Simulation summary

gaseous PdCp2, name: bis(cyclopentadienyl)palladium by B2GP-PLYP-D3(BJ)//ωB97X-D3(BJ) (remark: not checked against measurements; lacks the spin-orbit correction) -> E(neutral) − E(anion) at the rearranged anion geometry 2.04 eV
gaseous V(NtBu)Br3, name: tribromo(tert-butylimido)vanadium by ωB97M-V//ωB97X-D3(BJ) (remark: not checked against measurements; far from the other functionals; the double hybrid and the other functionals disagree) -> vertical detachment energy of the anion 3.68 eV
gaseous Pd(OH)(hfac), name: (hexafluoroacetylacetonato)(hydroxo)palladium by B2GP-PLYP-D3(BJ)//ωB97X-D3(BJ) (remark: not checked against measurements; spin-contaminated) -> vertical detachment energy of the anion 3.68 eV
gaseous CoCp(CO)(SMe2), name: carbonyl(cyclopentadienyl)(dimethyl sulfide)cobalt by r2SCAN-D4//ωB97X-D3(BJ) (remark: not checked against measurements) -> vertical detachment energy of the anion (weakly bound fragments) 1.70 eV
gaseous CoCl2(AsH3), name: (arsine)dichlorocobalt by ωB97M-V//ωB97X-D3(BJ) (remark: not checked against measurements; an electronic state is unsure) -> vertical detachment energy of the anion (weakly bound fragments) 2.74 eV
gaseous CoCl(CO)3, name: tricarbonylchlorocobalt by CCSD(T)//ωB97X-D3(BJ) (remark: not checked against measurements; spin-contaminated) -> vertical detachment energy of the anion 2.56 eV